Simulation summary

Q: What does DFT-HSE06 give for CsMo3S3 (P63/m)?
A: The theoretical E_g is 0.00 eV.

Task: estimate the DFT-r2SCAN result for Ca2HfTaAs4 (No. 10).
Answer: E_F-referenced center of mass of the occupied As 4p partial DOS -3.14 eV